Calculated properties

| Formula | Symmetry | System | Method | Remark | Result |
|---|---|---|---|---|---|
| ligand exchange Ti(N(CH3)2)4 + BCl3 → Ti(N(CH3)2)3Cl + BCl2N(CH3)2 in the gas phase | - | - | transition-state theory with Eckart tunneling on PW6B95-D3(BJ)//ωB97X-D3(BJ) | not checked against measurements; in ωB97M-V at 300 °C it's limited by collisions, so only an upper bound; overstated, as the saddle lies below the reactants | log₁₀[k_∞(100 °C)/(cm³ molec⁻¹ s⁻¹)] -9.6; log₁₀[k_∞(200 °C)/(cm³ molec⁻¹ s⁻¹)] -9.5; log₁₀[k_∞(300 °C)/(cm³ molec⁻¹ s⁻¹)] -9.5; log₁₀[k_∞(400 °C)/(cm³ molec⁻¹ s⁻¹)] -9.5 |
| α-cristobalite SiO2(101) with 4.9 single silanols per nm² | - | reaction O-AlEt2* + OH → O-AlEt(CH2CH2)* + H2O (hydrogen abstraction by a radical; following O-H* + AlEt3 → O-AlEt2* + C2H6; the grafted Al is bonded to one O and one OH of the surface), 1.63 nm² cell | rev-vdW-DF2//r²SCAN+rVV10 | not checked against measurements | reaction energy from separated reactants to separated products -1.10 eV; ΔE (separated reactants → adsorbed products, before desorption) -1.57 eV; ΔE for desorption of the volatile product 0.47 eV |
| phosphorus interstitial in amorphous Ti35Al15N50 | - | relaxed from the largest voids, mean over sites | RPBE on r²SCAN geometries | the same calculation in r2SCAN missed its lab check; a learned potential made the glass; other atoms move most in some hops; some hops don't start from their lowest state; single hops understate the barrier to diffusion | E_m of the easiest single hop 1.37 eV; solution energy at the easiest hop's saddle against bulk P 1.50 eV |
| amorphous HfO2/amorphous In2O3 heterostructure | - | added F atom (bonded to 1 In at 2.21 Å and 2 Hf at 2.28 to 2.35 Å; 2.3 Å into the amorphous HfO2 from the interface) at an O vacancy with added F (charge +1; 2.3 Å into the amorphous HfO2 from the interface) in a stack | PBEsol ΔSCF on HSE06 geometries | atoms' shifts narrowly missed their lab check; one small model of the interface | F 1s peak position (binding energy, amorphous In2O3 VBM at zero, calibrated to one experimental peak) 683.60 eV |
| surface reaction Si3H8* → SiH3SiH2SiH2* + H* on silicon-terminated TaSi2(10-12) precovered with 3.9 N(CH3)2/nm² | - | 1.53 nm² cell | rev-vdW-DF2 | this method missed its lab check on clean surfaces' barriers; an adsorbed state may be short-lived; it may split as it lands; the surface itself rearranges; the layer rearranges into a higher form than its reference, and a lower one may exist | barrier height from the adsorbed reactant to the transition state 0.44 eV |
| In-Zn-O in the amorphous phase (In:Zn at. ratio 1:3) | - | O atom (neighbours Zn at 1.99 Å (which has 4 O), Zn at 2.00 Å (4 O), Zn at 2.06 Å (4 O), In at 2.20 Å (4 O); 2.74 Å from the defect) at an O vacancy (charge +2; the missing O was bonded to 1 In and 3 Zn; nearest metals Zn at 2.3 Å, Zn at 2.3 Å, Zn at 2.5 Å, In at 2.5 Å and Zn at 3.1 Å) | r²SCAN ΔSCF | not checked against measurements; a learned potential made the glass; includes a lasting rearrangement of the glass; without the cell's charged background, about 0.2 eV higher per unit of positive charge | O 1s binding energy relative to the average for oxygen in the defect-free film 0.36 eV |
| Mo(C6H6)2 on clean Mo(110) | - | coverage 0.89 per nm², intact | r²SCAN+rVV10 | this method missed its lab check; partly dissociated, with a bond stretched by over 18% | adsorbate binding energy E_b (more negative = stronger binding) -4.63 eV |
| amorphous In-Ga-Zn oxide (In:Ga:Zn = 5:1:6) | - | In atom (bonded to 5 O; 3.84 Å from the defect) at an O vacancy holding one H (charge +1; as H on metal; the missing O was bonded to 4 Zn; nearest metals Zn at 1.9 Å, Zn at 1.9 Å, Zn at 1.9 Å, Zn at 2.2 Å and Ga at 3.4 Å) | r²SCAN | such values missed their lab check, which had only other elements; a learned potential made the glass | nuclear quadrupole interaction constant C_Q(¹¹⁵In) -214 MHz; asymmetry parameter η of the electric field gradient tensor 0.76 |
| Ta2AlC | P63/mmc | N migration by the interstitial mechanism, in the fastest direction, within the (001) plane, under 1 bar each of NH3 and H2, as if the solution stayed dilute and no compound formed | RPBE + harmonic transition-state theory on rescaled r²SCAN geometries and vibrations | not checked against measurements; one saddle of the network is mostly a move of host atoms, with an assumed prefactor; beyond the dilute limit, so only a formal value | common logarithm of the permeability coefficient in atoms per metre per second at 100 °C -4.6; common logarithm of the permeability coefficient in atoms per metre per second at 400 °C 7.9; common logarithm of the permeability coefficient in atoms per metre per second at 800 °C 13.9 |
| single Mn adatom on 1.5% biaxially tensile-strained Ta(110) | - | - | RPBE | not checked against measurements | adatom migration barrier for hopping in the most favorable direction 0.360 eV |
| amorphous HfOF2 | - | ligand transfer F* + BCl3 → Cl* + BFCl2, which hands Cl to a top Hf atom (originally bonded to 6 F), 1.39 nm² cell | rev-vdW-DF2//r²SCAN+rVV10 | not checked against measurements; one site of one small amorphous model | binding energy of the reactant on the surface before reaction (negative if bound) -0.42 eV; reaction energy from the separated reactants to the separated products -0.29 eV; reaction energy before product desorption, relative to the separated reactants -0.54 eV; desorption energy of the gaseous reaction product 0.25 eV |
| the reaction tmeda* → CH3N(CH2)CH2CH2N(CH3)CH3* + H* on Al-terminated Ni2Al3(10-11) | - | tmeda: tetramethylethylenediamine | rev-vdW-DF2 | - | d_TS(C-H), breaking bond 1.52 Å; absolute value of the transition-state imaginary frequency, frozen slab 1392 1/cm; net atomic Bader charges summed over the adsorbate in the transition state -1.00 e; ΔZPE‡ (forward) -0.23 eV |
| In-Zn-O in the amorphous phase (In:Zn at. ratio 1:2) | - | Zn atom (bonded to 4 O at 1.92 to 2.12 Å), defect-free, quenched sample 4 | HSE06 on r²SCAN geometries | such values missed their lab check; a learned potential made the glass | ⁶⁷Zn NMR quadrupolar coupling parameter C_Q -25.7 MHz |
| aqueous species Co(C3H4N2)(OH)(H2O)4²⁺ | - | octahedral, singlet, ligand bound by 1 ring N, protonated at ring N; ligand, in any protonation state: imidazole | ωB97M-V/SMD//B3LYP-D4 with 12 explicit outer waters | - | Σq_IAO(outer H2O) 0.53 e |
| surface reaction CHCHCHC(a) → CCHCHC(a) + H(a) on the Si termination of hexagonal MoSi2(10-11) | - | - | rev-vdW-DF2 | this method missed its lab check; the surface itself rearranges; a much lower path may exist | barrier height from the adsorbed reactant to the transition state 1.03 eV |
| Ga-Zn-O in the amorphous phase (Ga:Zn at. ratio 1:5) | - | O atom (bonded to 2 Ga and 1 Zn; 3.49 Å from the defect) at interstitial H (charge -1; as H on metal; nearest metals Zn at 1.5 Å, Zn at 2.0 Å, Zn at 2.7 Å, Zn at 2.8 Å and Zn at 3.0 Å) | LAK on r²SCAN geometries | such values missed their lab check; a learned potential made the glass; usually not the lowest form at this charge | ¹⁷O quadrupole coupling constant (C_Q) 4.52 MHz |